| crystal | space group | case | functional | remark | result |
|---|---|---|---|---|---|
| cubic BiAuBa2 | #225 | - | HISS+SOC | - | average volume per atom 36 Å³/atom |
| monoclinic InCrCu2O4 | #12 | - | PET-OMat-S (machine-learned potential) | not the ground state | average volume per atom 13 Å³/atom |
| orthorhombic WNb2Ta3 | #65 | - | HSE06 | - | ΔEf 0.0 eV/atom |
| rhombohedral Zn2Mg3O5 | #166 | -1.6% biaxial strain in the (0001) plane | PET-OMAD-S (machine-learned potential) | - | lattice thermal conductivity at 300 K, averaged over x, y and z 10.64 W/(m·K); lattice thermal conductivity perpendicular to the c axis at 300 K 12.33 W/(m·K); c-axis lattice thermal conductivity at 300 K 7.255 W/(m·K); orientation-averaged phonon thermal conductivity at 300 K for isotopically pure material 10.96 W/(m·K) |